- amorphous multicomponent oxide with In, Ga and Zn cations in a mole ratio of 3:2:1, In atom (bonded to 6 O; 2.29 Å from the defect) at an O vacancy holding one H (charge -1; as H on metal; the missing O was bonded to 2 In and 2 Ga; nearest metals In at 2.0 Å, In at 2.3 Å, Ga at 2.3 Å, Ga at 2.3 Å and In at 2.9 Å): r2SCAN (remark: such values missed their lab check, which had only other elements; a learned potential made the glass; it may ionize in a larger cell; metals trap two of the electrons, and in HSE06 such forms are almost never as stable as charge +1) ¹¹⁵In NQCC (C_Q) 150 MHz, asymmetry parameter η of the electric field gradient tensor 0.78
- InGaZnO4 in the amorphous state, In atom (bonded to 6 O; to 5 O without the defect; 3.02 Å from the defect) at interstitial H (charge -1; as a hydroxyl; nearest metals In at 2.6 Å, Zn at 2.6 Å, Ga at 2.7 Å, Ga at 2.8 Å and In at 3.0 Å): HSE06 on r2SCAN geometries (remark: such values missed their lab check, which had only other elements; a learned potential made the glass; metals trap two of the electrons, and in HSE06 such forms are almost never as stable as charge +1; includes a lasting rearrangement of the glass) ¹¹⁵In NQCC (C_Q) -337 MHz
- amorphous multicomponent oxide with In, Ga and Zn cations in a mole ratio of 4:1:1, In atom (bonded to 5 O; 3.45 Å from the defect) at an O vacancy holding one H (charge -1; as H on metal; the missing O was bonded to 4 In; nearest metals In at 1.8 Å, In at 2.0 Å, In at 2.6 Å, In at 2.8 Å and In at 3.4 Å): r2SCAN (remark: such values missed their lab check, which had only other elements; a learned potential made the glass; it may ionize in a larger cell; metals trap two of the electrons, and in HSE06 such forms are almost never as stable as charge +1) ¹¹⁵In NQCC (C_Q) 285 MHz, asymmetry parameter η of the electric field gradient tensor 0.87
- In2O3 in the amorphous state, In atom (bonded to 5 O; 3.14 Å from the defect) at interstitial H (charge -1; as H on metal; nearest metals In at 1.9 Å, In at 2.0 Å, In at 2.9 Å, In at 3.1 Å and In at 3.1 Å): LAK on r2SCAN geometries (remark: such values missed their lab check, which had only other elements; a learned potential made the glass; usually not the lowest form at this charge) ¹¹⁵In NQCC (C_Q) 139 MHz
- indium zinc oxide (amorphous, 5 In per 1 Zn), In atom (bonded to 6 O; 3.03 Å from the defect) at interstitial H (charge -1; as H on metal; nearest metals In at 1.9 Å, In at 1.9 Å, In at 2.1 Å, In at 3.0 Å and In at 3.2 Å): HSE06 on r2SCAN geometries (remark: such values missed their lab check, which had only other elements; a learned potential made the glass; usually not the lowest form at this charge; the sign means little, as η is near 1) ¹¹⁵In NQCC (C_Q) -195 MHz
- amorphous multicomponent oxide with In, Ga and Zn cations in a mole ratio of 2:1:2, In atom (bonded to 5 O; 2.52 Å from the defect) at an O vacancy holding two H (charge +2; as one H on metal and a hydroxyl; the missing O was bonded to 3 In and 1 Ga; nearest metals Ga at 1.8 Å, In at 2.3 Å, In at 2.5 Å, In at 2.5 Å and Ga at 3.6 Å): LAK on r2SCAN geometries (remark: such values missed their lab check, which had only other elements; a learned potential made the glass) ¹¹⁵In NQCC (C_Q) -266 MHz
- amorphous In-Ga-Zn oxide (In:Ga:Zn = 3:1:1), In atom (bonded to 6 O; 3.75 Å from the defect) at an O vacancy holding one H (charge +1; as H on metal; the missing O was bonded to 2 In and 1 Ga; nearest metals Ga at 1.6 Å, In at 2.2 Å, In at 2.6 Å, In at 3.2 Å and In at 3.6 Å): HSE06 on r2SCAN geometries (remark: such values missed their lab check, which had only other elements; a learned potential made the glass) ¹¹⁵In NQCC (C_Q) -196 MHz
- amorphous multicomponent oxide with In, Ga and Zn cations in a mole ratio of 4:2:3, In atom (bonded to 5 O and 1 H; to 6 O without the defect; 2.16 Å from the defect) at an O vacancy holding two H (charge 0; as two H on metals; the missing O was bonded to 4 In; nearest metals In at 2.1 Å, In at 2.2 Å, In at 2.6 Å, In at 2.6 Å and In at 3.3 Å): HSE06 on r2SCAN geometries (remark: such values missed their lab check, which had only other elements; a learned potential made the glass) ¹¹⁵In NQCC (C_Q) -196 MHz
- indium zinc oxide (amorphous, 1 In per 1 Zn), In atom (bonded to 6 O; 3.89 Å from the defect) at interstitial H (charge -1; as a hydroxyl; nearest metals In at 2.6 Å, In at 2.6 Å, Zn at 2.7 Å, In at 2.7 Å and In at 2.9 Å): r2SCAN (remark: such values missed their lab check, which had only other elements; a learned potential made the glass; it may ionize in a larger cell; metals trap two of the electrons, and in HSE06 such forms are almost never as stable as charge +1) ¹¹⁵In NQCC (C_Q) -136 MHz, asymmetry parameter η of the electric field gradient tensor 0.59
- indium zinc oxide (amorphous, 1 In per 3 Zn), In atom (bonded to 4 O and 1 H; to 5 O without the defect; 1.86 Å from the defect) at an O vacancy holding one H (charge +1; as H on metal; the missing O was bonded to 1 In and 3 Zn; nearest metals Zn at 1.9 Å, In at 2.1 Å, Zn at 2.3 Å, Zn at 2.8 Å and Zn at 3.2 Å): HSE06 on r2SCAN geometries (remark: such values missed their lab check, which had only other elements; a learned potential made the glass) ¹¹⁵In NQCC (C_Q) -286 MHz
- amorphous multicomponent oxide with In, Ga and Zn cations in a mole ratio of 5:1:6, In atom (bonded to 6 O; 2.86 Å from the defect) at interstitial H (charge -1; as H on metal; nearest metals In at 2.1 Å, In at 2.2 Å, In at 2.2 Å, In at 2.9 Å and Zn at 2.9 Å): HSE06 on r2SCAN geometries (remark: such values missed their lab check, which had only other elements; a learned potential made the glass; usually not the lowest form at this charge) ¹¹⁵In NQCC (C_Q) -212 MHz
- amorphous multicomponent oxide with In, Ga and Zn cations in a mole ratio of 1:1:2, In atom (bonded to 6 O; 3.71 Å from the defect) at interstitial H (charge -1; as H on metal; nearest metals Zn at 1.7 Å, Zn at 1.9 Å, In at 2.2 Å, Zn at 2.7 Å and Ga at 3.5 Å): LAK on r2SCAN geometries (remark: such values missed their lab check, which had only other elements; a learned potential made the glass; usually not the lowest form at this charge) ¹¹⁵In NQCC (C_Q) 188 MHz